Simulation summary

CdZn5S4Te2 in P3m1, #156 was studied in PET-MAD-S 1.6 (machine-learned potential) (remark: without LO-TO splitting), where its highest zone-center phonon equals 331 cm-1. Within SevenNet-0 (machine-learned potential), RbKPtF6 in P312 (remark: without LO-TO splitting) is found to have a highest zone-center phonon of 561 cm-1. Within r²SCAN, CaLiScIn in F-43m, #216 (remark: without LO-TO splitting) is found to have a highest zone-center phonon of 280 cm-1. Within HSE06, MgAg2Cu in I4/mmm (+1.2% biaxial strain in the (110) plane) (remark: without LO-TO splitting) is found to have a highest zone-center phonon of 242 cm-1. Within rVV10, PtSnO in P3m1, #156 (remark: doubtful; without LO-TO splitting) is found to have a highest zone-center phonon of 362 cm-1. Be5Sc in P6/mmm, #191 was studied in PET-OMAD-S (machine-learned potential) (remark: without LO-TO splitting), where its highest zone-center phonon equals 686 cm-1. Within PBEsol, AuLiCuPSe4 in I-4, #82 (+1.5% uniaxial strain along [001], other dimensions held) (remark: without LO-TO splitting) is found to have a highest zone-center phonon of 373 cm-1. YGaH6 in R-3m (+2% biaxial strain in the (0001) plane, other dimensions held) was studied in PET-OMAD-S (machine-learned potential) (remark: without LO-TO splitting), where its highest zone-center phonon equals 1530 cm-1.